First-principles data

Compound & Case & Method & Remark & Isotropic ²⁹Si hyperfine coupling a [MHz] & Axial ²⁹Si hyperfine coupling b (A∥ = a + 2b) [MHz] \\
\hline
diamond cubic silicon & defect pair of Cr in an interstitial position and Au on a lattice site, charge -1, spin 2, about Cs symmetry, nucleus: Si with 4 Si at 2.32 to 2.44 Å and 1 Cr at 2.49 Å, 2.49 Å from the atom with the most spin, mean of 2 alike & HSE06 & sensitive to the k-mesh; the isotropic part lacks core polarization & 9.15 & 1.14 \\
4H-silicon carbide & defect pair of substitutional vanadium on the Si site and substitutional As on the Si site, 4H polytype, charge 0, spin 1, on the hexagonal site of Si and the quasi-cubic site of Si, about Cs symmetry, nucleus: Si with 4 C at 1.83 to 1.91 Å, 3.1 Å from the atom with the most spin, mean of 2 alike & DD-PBE0 on HSE06 geometries & the isotropic part lacks core polarization & -15.0 & -0.92 \\
beta-silicon nitride & defect pair of substitutional P on the Si site and substitutional Hf on the Si site, charge 0, spin 1/2, about C1 symmetry, nucleus: Si with 4 N at 1.68 to 1.76 Å, 2.93 Å from the atom with the most spin & PBEsol on HSE06 geometries & this charge is never the stable one; the isotropic part lacks core polarization & -4.35 & -3.83 \\